Computed values

Within r2SCAN+SOC, Pt₂PbSi₂ in #194 is found to have a formation energy of -0.4 eV/atom. Ba₂CdBi₂ in #36 was studied in PBEsol, where its formation energy equals -0.8 eV/atom. Within LDA, Ti₃Co₃Si₂Ge in #174 is found to have a formation energy of -0.8 eV/atom. Y2Fe17 in R-3m was studied in BEEF-vdW (remark: doubtful: it includes the strain energy of another functional's geometry), where its formation energy equals 0.0 eV/atom. Nb₂Rh in #69 was studied in rVV10, where its formation energy equals -0.2 eV/atom. La₄AuAg₂Ga in #166 was studied in PBEsol, where its formation energy equals -0.4 eV/atom. Within LAK, HfTaS₂Se₂ in #12 (remark: doubtful: it includes the strain energy of another functional's geometry) is found to have a formation energy of -1.3 eV/atom. Within HSE06, U₂Fe₂Ga in #127 (remark: doubtful: it includes the strain energy of another functional's geometry) is found to have a formation energy of 0.3 eV/atom.